Crystal & System & Method & Result \\
\hline
gaseous CH3CHF⁺ & singlet, cation of: 1-fluoroethyl radical & ωB97X-D3(BJ) & r(C–F) 1.254 Å; C–C distance 1.430 Å; minimum C-H bond length 1.088 Å; length of the longest C–H bond 1.106 Å \\
gaseous C2F2⁺ & doublet, cation of: difluoroacetylene & ωB97X-D3(BJ) & r(C–F) 1.228 Å; C–C distance 1.228 Å \\
gaseous 2-C4F6 & name: hexafluoro-2-butyne & ωB97X-D3(BJ) & r(C–F) 1.337 Å; minimum bond length d$_{min}$(C–C) 1.192 Å; largest bonded C–C distance 1.476 Å \\
gaseous c-C4H7F⁺ & doublet, cation of: fluorocyclobutane & ωB97X-D3(BJ) & r(C–F) 1.302 Å; minimum C-H bond length 1.087 Å; length of the longest C–H bond 1.094 Å; minimum bond length d$_{min}$(C–C) 1.486 Å; largest bonded C–C distance 1.896 Å \\
gaseous CH3CF2⁺ & singlet, cation of: 1,1-difluoroethyl radical & ωB97X-D3(BJ) & r(C–F) 1.251 Å; C–C distance 1.450 Å; minimum C-H bond length 1.091 Å; length of the longest C–H bond 1.105 Å \\